| Formula | Space group | Method | Result |
|---|---|---|---|
| HfZrPd | P4/nmm | r2SCAN | electrons per atom (filled shells, Hf 5d) 3.0; band centre from the Fermi level (filled shells, Hf 5d) -1.88 eV; electrons per atom (filled shells, Zr 4d) 3.0; band centre from the Fermi level (filled shells, Zr 4d) -1.70 eV; electrons per atom (filled shells, Pd 4d) 9.2; band centre from the Fermi level (filled shells, Pd 4d) -3.87 eV |
| monoclinic AgIrCl6 | C2 | r2SCAN+rVV10 | electrons per atom (filled shells, Ag 4d) 9.6; band centre from the valence band top (filled shells, Ag 4d) -3.18 eV; electrons per atom (filled shells, Ir 5d) 7.1; band centre from the valence band top (filled shells, Ir 5d) -3.11 eV; electrons per atom (filled shells, Cl 3p) 5.3; band centre from the valence band top (filled shells, Cl 3p) -2.79 eV |
| monoclinic lead fluoride sulfate (Pb2(SO4)F2) | C2/c | r2SCAN | electrons per atom (filled shells, Pb 6s) 1.9; band centre from the valence band top (filled shells, Pb 6s) -5.24 eV; electrons per atom (filled shells, Pb 6p) 0.7; band centre from the valence band top (filled shells, Pb 6p) -4.35 eV; electrons per atom (filled shells, S 3p) 1.2; band centre from the valence band top (filled shells, S 3p) -6.55 eV |
| tetragonal Ca2Cu3AuSn4 | P-4m2 | r2SCAN | electrons per atom (filled shells, Sn 5p) 3.3; band centre from the Fermi level (filled shells, Sn 5p) -2.92 eV |
| Sc2Ag3Sn3 | Pmmm | r2SCAN | electrons per atom (filled shells, Sn 5p) 3.0; band centre from the Fermi level (filled shells, Sn 5p) -3.05 eV |
| tetragonal Ca2FeRuB2 | P-4m2 | r2SCAN+rVV10 | electrons per atom (filled shells, Fe 3d) 6.8; band centre from the Fermi level (filled shells, Fe 3d) -2.70 eV; electrons per atom (filled shells, Ru 4d) 7.3; band centre from the Fermi level (filled shells, Ru 4d) -3.41 eV; electrons per atom (filled shells, B 2p) 2.7; band centre from the Fermi level (filled shells, B 2p) -3.19 eV |
| Cs3K2CuSb2 | R-3m | r2SCAN+rVV10 | electrons per atom (filled shells, Sb 5s) 1.7; band centre from the valence band top (filled shells, Sb 5s) -7.80 eV; electrons per atom (filled shells, Sb 5p) 4.7; band centre from the valence band top (filled shells, Sb 5p) -0.84 eV |
| rhombohedral SrPd4CuSn2 | R-3m | r2SCAN | electrons per atom (filled shells, Sn 5p) 2.9; band centre from the Fermi level (filled shells, Sn 5p) -3.41 eV |
| K2AgBi | Cmcm | r2SCAN+rVV10 | electrons per atom (filled shells, K 3p) 6.0; band centre from the valence band top (filled shells, K 3p) -14.65 eV; electrons per atom (filled shells, Ag 4d) 9.9; band centre from the valence band top (filled shells, Ag 4d) -3.88 eV; electrons per atom (filled shells, Bi 6s) 1.8; band centre from the valence band top (filled shells, Bi 6s) -9.78 eV |
| triclinic Co13Ir2 | P-1 | r2SCAN | electrons per atom (filled shells, Co 3d) 7.7; band centre from the Fermi level (filled shells, Co 3d) -2.97 eV; electrons per atom (filled shells, Ir 5d) 8.1; band centre from the Fermi level (filled shells, Ir 5d) -3.73 eV |
| C15H10Cl2N4O2 | P-1 | r2SCAN+rVV10 | electrons per atom (filled shells, C 2p) 2.5; band centre from the valence band top (filled shells, C 2p) -5.11 eV; electrons per atom (filled shells, H 1s) 0.7; band centre from the valence band top (filled shells, H 1s) -5.55 eV; electrons per atom (filled shells, O 2p) 4.1; band centre from the valence band top (filled shells, O 2p) -5.12 eV |
| triclinic C12H14N2O4Zn | P-1 | r2SCAN+rVV10 | electrons per atom (filled shells, C 2p) 2.7; band centre from the valence band top (filled shells, C 2p) -5.37 eV; electrons per atom (filled shells, O 2p) 4.7; band centre from the valence band top (filled shells, O 2p) -4.56 eV |
| orthorhombic La2NiAg3 | Pmm2 | r2SCAN | electrons per atom (filled shells, Ag 4d) 9.8; band centre from the Fermi level (filled shells, Ag 4d) -5.17 eV |
| orthorhombic Rb7Au5O2 | Immm | r2SCAN | electrons per atom (filled shells, Rb 4p) 6.0; band centre from the valence band top (filled shells, Rb 4p) -11.44 eV; electrons per atom (filled shells, Au 5d) 9.8; band centre from the valence band top (filled shells, Au 5d) -2.88 eV; electrons per atom (filled shells, O 2p) 5.3; band centre from the valence band top (filled shells, O 2p) -1.73 eV |
| orthorhombic Ba3Cu2Ga9 | Immm | r2SCAN | electrons per atom (filled shells, Ba 5p) 5.9; band centre from the Fermi level (filled shells, Ba 5p) -13.86 eV; electrons per atom (filled shells, Cu 3d) 9.7; band centre from the Fermi level (filled shells, Cu 3d) -3.49 eV; electrons per atom (filled shells, Ga 4s) 1.2; band centre from the Fermi level (filled shells, Ga 4s) -6.27 eV |
| monoclinic SnSb3Te6 | Cm | r2SCAN+rVV10 | electrons per atom (filled shells, Te 5s) 1.9; band centre from the Fermi level (filled shells, Te 5s) -11.14 eV; electrons per atom (filled shells, Te 5p) 4.2; band centre from the Fermi level (filled shells, Te 5p) -2.64 eV |
| TaNb5Ru6 | Immm | r2SCAN | electrons per atom (filled shells, Ta 5d) 3.7; band centre from the Fermi level (filled shells, Ta 5d) -3.46 eV; electrons per atom (filled shells, Nb 4d) 4.1; band centre from the Fermi level (filled shells, Nb 4d) -2.72 eV; electrons per atom (filled shells, Ru 4d) 7.3; band centre from the Fermi level (filled shells, Ru 4d) -2.87 eV |
| orthorhombic CrCo6Ga5 | Cmmm | r2SCAN | electrons per atom (filled shells, Cr 3d) 5.1; band centre from the Fermi level (filled shells, Cr 3d) -1.90 eV; electrons per atom (filled shells, Co 3d) 8.0; band centre from the Fermi level (filled shells, Co 3d) -1.82 eV; electrons per atom (filled shells, Ga 4s) 1.1; band centre from the Fermi level (filled shells, Ga 4s) -7.64 eV |
| Ba2TiSe3S | Immm | r2SCAN+rVV10 | electrons per atom (filled shells, S 3p) 4.9; band centre from the Fermi level (filled shells, S 3p) -2.80 eV |
| NaGe2N3 | Cmc21 | r2SCAN | electrons per atom (filled shells, Ge 4s) 0.9; band centre from the valence band top (filled shells, Ge 4s) -10.21 eV; electrons per atom (filled shells, Ge 4p) 1.3; band centre from the valence band top (filled shells, Ge 4p) -4.21 eV; electrons per atom (filled shells, N 2p) 4.4; band centre from the valence band top (filled shells, N 2p) -2.59 eV |
| monoclinic La3RhSi3 | C2/m | r2SCAN | electrons per atom (filled shells, La 5d) 2.2; band centre from the Fermi level (filled shells, La 5d) -2.04 eV; electrons per atom (filled shells, La 4f) 0.1; band centre from the Fermi level (filled shells, La 4f) -1.65 eV; electrons per atom (filled shells, Rh 4d) 8.3; band centre from the Fermi level (filled shells, Rh 4d) -2.96 eV |
| cubic Dy4RhCd | F-43m | r2SCAN | electrons per atom (filled shells, Dy 5d) 2.2; band centre from the Fermi level (filled shells, Dy 5d) -1.54 eV; electrons per atom (filled shells, Rh 4d) 8.4; band centre from the Fermi level (filled shells, Rh 4d) -2.79 eV; electrons per atom (filled shells, Cd 4d) 9.9; band centre from the Fermi level (filled shells, Cd 4d) -8.84 eV |
| orthorhombic VRhIrPt | Pmmm | r2SCAN | electrons per atom (filled shells, Pt 5d) 8.8; band centre from the Fermi level (filled shells, Pt 5d) -4.47 eV |
| hexagonal Y3Mg3Pt2Ga | P-62m | r2SCAN | electrons per atom (filled shells, Ga 4p) 3.4; band centre from the Fermi level (filled shells, Ga 4p) -2.13 eV |
| orthorhombic zirconium pyroarsenate (ZrAs2O7) | Pnnm | r2SCAN | electrons per atom (filled shells, O 2p) 5.0; band centre from the valence band top (filled shells, O 2p) -2.21 eV |
| triclinic PbCuAsO4 | P-1 | r2SCAN | electrons per atom (filled shells, Pb 6s) 1.9; band centre from the valence band top (filled shells, Pb 6s) -6.41 eV; electrons per atom (filled shells, Pb 6p) 1.0; band centre from the valence band top (filled shells, Pb 6p) -4.27 eV; electrons per atom (filled shells, Cu 3d) 9.6; band centre from the valence band top (filled shells, Cu 3d) -1.15 eV |
| Sc2Hf2Sn2N | I4/mmm | r2SCAN | electrons per atom (filled shells, Sn 5p) 3.2; band centre from the Fermi level (filled shells, Sn 5p) -2.62 eV; electrons per atom (filled shells, N 2p) 4.1; band centre from the Fermi level (filled shells, N 2p) -5.33 eV |
| double perovskite Sm2MgIrO6 | - | r2SCAN | electrons per atom (filled shells, Sm 5d) 1.2; band centre from the valence band top (filled shells, Sm 5d) -4.32 eV; electrons per atom (filled shells, Ir 5d) 6.7; band centre from the valence band top (filled shells, Ir 5d) -3.51 eV; electrons per atom (filled shells, O 2p) 5.0; band centre from the valence band top (filled shells, O 2p) -3.84 eV |
| hexagonal In2BP3O12 | P63/m | r2SCAN | electrons per atom (filled shells, P 3p) 1.1; band centre from the valence band top (filled shells, P 3p) -4.94 eV; electrons per atom (filled shells, O 2p) 5.0; band centre from the valence band top (filled shells, O 2p) -2.63 eV |
| monoclinic TlUO3Cl | P21/m | r2SCAN+rVV10 | electrons per atom (filled shells, Tl 6s) 1.9; band centre from the valence band top (filled shells, Tl 6s) -2.69 eV; electrons per atom (filled shells, Tl 6p) 0.5; band centre from the valence band top (filled shells, Tl 6p) -2.98 eV; electrons per atom (filled shells, U 6d) 1.7; band centre from the valence band top (filled shells, U 6d) -3.68 eV |
| HfZr6Zn | Pm-3 | r2SCAN | electrons per atom (filled shells, Hf 5d) 3.0; band centre from the Fermi level (filled shells, Hf 5d) -1.21 eV; electrons per atom (filled shells, Zr 4d) 3.2; band centre from the Fermi level (filled shells, Zr 4d) -1.19 eV; electrons per atom (filled shells, Zn 3d) 9.9; band centre from the Fermi level (filled shells, Zn 3d) -6.78 eV |
| SnC5ONH4SCl | P-1 | r2SCAN+rVV10 | electrons per atom (filled shells, Sn 5p) 1.3; band centre from the valence band top (filled shells, Sn 5p) -2.65 eV; electrons per atom (filled shells, C 2p) 2.6; band centre from the valence band top (filled shells, C 2p) -5.39 eV; electrons per atom (filled shells, O 2p) 4.5; band centre from the valence band top (filled shells, O 2p) -4.03 eV |